Calculated properties

* amorphous gallium zinc oxide with an atomic Ga:Zn ratio of 1:5, O atom (neighbours Ga at 1.87 Å (which has 3 O), Zn at 2.04 Å (4 O), Zn at 2.04 Å (4 O), Zn at 2.14 Å (4 O); 3.43 Å from the defect) at an O vacancy (charge +1; the missing O was bonded to 1 Ga and 3 Zn; nearest metals Ga at 1.7 Å, Zn at 1.8 Å, Zn at 2.8 Å, Zn at 2.8 Å and Zn at 3.1 Å): HSE06 on r2SCAN geometries (remark: a learned potential made the glass; this form is never the stable one in HSE06) s-orbital spin population in the atom's PAW sphere 0.005 electrons, on-site p spin magnetisation within the PAW radius 0.051 electrons
* amorphous In-Ga-Zn oxide (In:Ga:Zn = 2:3:1), Ga atom (neighbours O at 1.83, 1.83 and 1.94 Å; nearest metal Ga at 2.75 Å; 1.85 Å from the defect) with the most spin in its sphere at an O vacancy (charge +1; the missing O was bonded to 2 Ga and 1 Zn; nearest metals Ga at 1.8 Å, Ga at 1.8 Å, Zn at 2.7 Å, Ga at 3.5 Å and Zn at 3.5 Å): LAK on r2SCAN geometries (remark: a learned potential made the glass; this form is never the stable one in HSE06) s-orbital spin population in the atom's PAW sphere 0.044 electrons, on-site p spin magnetisation within the PAW radius 0.086 electrons, d spin density integrated over the atom's PAW sphere 0.015 electrons
* a-InGaZnO4 at a low density of 4.75 g/cm³, In atom (neighbours O at 2.09, 2.09, 2.14, 2.15 and 2.20 Å; nearest metal Ga at 2.79 Å; 4.57 Å from the defect) at an O vacancy (charge +1; the missing O was bonded to 1 In and 2 Ga; nearest metals Ga at 1.9 Å, In at 2.2 Å, Ga at 2.6 Å, Zn at 3.2 Å and Zn at 3.3 Å): LAK on r2SCAN geometries (remark: a learned potential made the glass; this form is never the stable one in HSE06) s-orbital spin population in the atom's PAW sphere 0.005 electrons, on-site p spin magnetisation within the PAW radius 0.003 electrons, d spin density integrated over the atom's PAW sphere 0.001 electrons
* amorphous indium zinc oxide with an atomic In:Zn ratio of 1:2, O atom (neighbours Zn at 1.89 Å (which has 2 O), Zn at 2.00 Å (4 O), Zn at 2.00 Å (4 O), Zn at 2.02 Å (4 O); 3.13 Å from the defect) at an O vacancy (charge +1; the missing O was bonded to 1 In and 3 Zn; nearest metals Zn at 1.9 Å, Zn at 2.5 Å, In at 2.5 Å, Zn at 2.7 Å and Zn at 3.0 Å): HSE06 on r2SCAN geometries (remark: a learned potential made the glass; this form is never the stable one in HSE06) s-orbital spin population in the atom's PAW sphere 0.004 electrons, on-site p spin magnetisation within the PAW radius 0.045 electrons
* non-crystalline In–Ga–Zn oxide with [In]:[Ga]:[Zn] = 2:1:1, Ga atom (neighbours O at 1.81, 1.81 and 1.85 Å; nearest metal Zn at 2.62 Å; 2.45 Å from the defect) with the most spin in its sphere at an O vacancy holding one H (charge 0; as H on metal; the missing O was bonded to 3 In and 1 Ga; nearest metals In at 1.8 Å, In at 2.4 Å, Ga at 2.5 Å, In at 3.5 Å and In at 3.6 Å): r²SCAN (remark: a learned potential made the glass; this form is never the stable one in HSE06) s-orbital spin population in the atom's PAW sphere 0.052 electrons, on-site p spin magnetisation within the PAW radius 0.089 electrons, d spin density integrated over the atom's PAW sphere 0.018 electrons
* non-crystalline In–Ga–Zn oxide with [In]:[Ga]:[Zn] = 1:1:2, In atom (neighbours O at 2.13, 2.16, 2.18, 2.18 and 2.23 Å; nearest metal Zn at 2.92 Å; 2.5 Å from the defect) at an O vacancy (charge +1; the missing O was bonded to 2 In and 2 Zn; nearest metals In at 2.0 Å, Zn at 2.0 Å, In at 2.5 Å, Zn at 2.6 Å and Zn at 3.5 Å): r²SCAN (remark: a learned potential made the glass; this form is never the stable one in HSE06) s-orbital spin population in the atom's PAW sphere -0.001 electrons, on-site p spin magnetisation within the PAW radius -0.001 electrons, d spin density integrated over the atom's PAW sphere 0.001 electrons
* amorphous In-Ga-Zn oxide (In:Ga:Zn = 1:3:2), O atom (neighbours Ga at 1.84 Å (which has 4 O), Ga at 1.84 Å (3 O), Zn at 2.09 Å (5 O); 2.59 Å from the defect) at an O vacancy (charge +1; the missing O was bonded to 1 In, 1 Ga and 2 Zn; nearest metals Ga at 1.6 Å, Zn at 1.8 Å, In at 2.6 Å, Zn at 2.8 Å and Ga at 3.4 Å): LAK on r2SCAN geometries (remark: a learned potential made the glass; this form is never the stable one in HSE06) s-orbital spin population in the atom's PAW sphere 0.004 electrons, on-site p spin magnetisation within the PAW radius 0.062 electrons
* non-crystalline In–Ga–Zn oxide with [In]:[Ga]:[Zn] = 5:1:6, O atom (neighbours Zn at 2.05 Å (which has 4 O), Zn at 2.06 Å (4 O), In at 2.22 Å (5 O), In at 2.28 Å (5 O); H at 2.14 Å; 2.14 Å from the defect) at interstitial H (charge 0; as H on metal; nearest metals Zn at 1.8 Å, Zn at 1.9 Å, In at 2.1 Å, Zn at 2.1 Å and In at 3.2 Å): HSE06 on r2SCAN geometries (remark: a learned potential made the glass; the structure isn't a minimum in HSE06; this form is never the stable one in HSE06) s-orbital spin population in the atom's PAW sphere 0.008 electrons, on-site p spin magnetisation within the PAW radius 0.176 electrons
* amorphous In-Zn oxide (In:Zn = 1:5), Zn atom (neighbours O at 1.90, 2.04 and 2.20 Å; nearest metal Zn at 2.71 Å; 1.8 Å from the defect) with the most spin in its sphere at an O vacancy (charge +1; the missing O was bonded to 4 Zn; nearest metals Zn at 1.8 Å, Zn at 2.1 Å, Zn at 2.3 Å, Zn at 2.6 Å and Zn at 3.6 Å): LAK on r2SCAN geometries (remark: a learned potential made the glass; it may ionize in a larger cell; this form is never the stable one in HSE06) s-orbital spin population in the atom's PAW sphere 0.061 electrons, on-site p spin magnetisation within the PAW radius 0.048 electrons, d spin density integrated over the atom's PAW sphere -0.002 electrons
* non-crystalline In–Ga–Zn oxide with [In]:[Ga]:[Zn] = 1:3:6, Ga atom (neighbours O at 1.82, 1.82 and 1.82 Å; nearest metal Zn at 2.97 Å; 1.83 Å from the defect) with the most spin in its sphere at an O vacancy (charge +1; the missing O was bonded to 1 Ga and 3 Zn; nearest metals Ga at 1.8 Å, Zn at 1.9 Å, Zn at 2.3 Å, Zn at 2.7 Å and Zn at 3.0 Å): LAK on r2SCAN geometries (remark: a learned potential made the glass; this form is never the stable one in HSE06) s-orbital spin population in the atom's PAW sphere 0.057 electrons, on-site p spin magnetisation within the PAW radius 0.083 electrons, d spin density integrated over the atom's PAW sphere 0.011 electrons
* non-crystalline In–Ga–Zn oxide with [In]:[Ga]:[Zn] = 3:1:2, O atom (neighbours Ga at 1.88 Å (which has 4 O), Ga at 1.89 Å (4 O), Ga at 1.90 Å (3 O); 3.1 Å from the defect) at an O vacancy (charge +1; the missing O was bonded to 2 In, 1 Ga and 1 Zn; nearest metals Ga at 1.8 Å, In at 2.2 Å, In at 2.6 Å, Zn at 2.7 Å and Ga at 3.7 Å): LAK on r2SCAN geometries (remark: a learned potential made the glass; it may ionize in a larger cell; this form is never the stable one in HSE06) s-orbital spin population in the atom's PAW sphere 0.007 electrons, on-site p spin magnetisation within the PAW radius 0.051 electrons
* non-crystalline In–Ga–Zn oxide with [In]:[Ga]:[Zn] = 5:1:3, O atom (neighbours In at 2.12 Å (which has 5 O), In at 2.13 Å (5 O), In at 2.28 Å (5 O), In at 2.45 Å (5 O); 2.85 Å from the defect) at an O vacancy (charge +1; the missing O was bonded to 2 In, 1 Ga and 1 Zn; nearest metals In at 2.1 Å, Zn at 2.3 Å, In at 2.6 Å, In at 3.2 Å and Ga at 3.2 Å): HSE06 on r2SCAN geometries (remark: a learned potential made the glass; it may ionize in a larger cell; this form is never the stable one in HSE06) s-orbital spin population in the atom's PAW sphere 0.007 electrons, on-site p spin magnetisation within the PAW radius 0.030 electrons
* amorphous In-Ga-Zn oxide (In:Ga:Zn = 1:4:1), Ga atom (neighbours O at 1.83, 1.88 and 1.95 Å; nearest metal Zn at 3.04 Å; 1.77 Å from the defect) with the most spin in its sphere at an O vacancy (charge +1; the missing O was bonded to 3 Ga; nearest metals Ga at 1.8 Å, Ga at 2.4 Å, Ga at 2.8 Å, Ga at 2.9 Å and Ga at 3.1 Å): HSE06 on r2SCAN geometries (remark: a learned potential made the glass; this form is never the stable one in HSE06) s-orbital spin population in the atom's PAW sphere 0.161 electrons, on-site p spin magnetisation within the PAW radius 0.133 electrons, d spin density integrated over the atom's PAW sphere 0.003 electrons
* amorphous In-Ga-Zn oxide (In:Ga:Zn = 4:1:1), In atom (neighbours O at 2.12, 2.13, 2.14, 2.15 and 2.18 Å; nearest metal In at 2.99 Å; 2.16 Å from the defect) with the most spin in its sphere at an O vacancy (charge +1; the missing O was bonded to 4 In; nearest metals In at 2.2 Å, In at 2.3 Å, In at 2.5 Å, In at 2.7 Å and Ga at 3.3 Å): r²SCAN (remark: a learned potential made the glass; it may ionize in a larger cell; this form is never the stable one in HSE06) s-orbital spin population in the atom's PAW sphere 0.042 electrons, on-site p spin magnetisation within the PAW radius 0.034 electrons, d spin density integrated over the atom's PAW sphere 0.010 electrons
* Ga2O3 (amorphous), Ga atom (neighbours O at 1.85, 1.86 and 1.87 Å; H at 1.93 Å; nearest metal Ga at 2.71 Å; 1.65 Å from the defect) at an O vacancy holding one H (charge 0; as H on metal; the missing O was bonded to 3 Ga; nearest metals Ga at 1.6 Å, Ga at 1.8 Å, Ga at 2.0 Å, Ga at 3.2 Å and Ga at 3.4 Å): LAK on r2SCAN geometries (remark: a learned potential made the glass; this form is never the stable one in HSE06) s-orbital spin population in the atom's PAW sphere 0.062 electrons, on-site p spin magnetisation within the PAW radius 0.063 electrons, d spin density integrated over the atom's PAW sphere 0.009 electrons
* non-crystalline In–Ga–Zn oxide with [In]:[Ga]:[Zn] = 2:1:3, Zn atom (neighbours O at 1.87, 1.98, 1.98 and 2.06 Å; nearest metal Zn at 2.60 Å; 4.36 Å from the defect) at interstitial H (charge 0; as H on metal; nearest metals Zn at 1.7 Å, Zn at 1.8 Å, Zn at 2.1 Å, Zn at 3.5 Å and Ga at 3.5 Å): r²SCAN (remark: a learned potential made the glass; the structure isn't a minimum in HSE06; this form is never the stable one in HSE06) s-orbital spin population in the atom's PAW sphere -0.007 electrons, on-site p spin magnetisation within the PAW radius -0.003 electrons, d spin density integrated over the atom's PAW sphere 0.044 electrons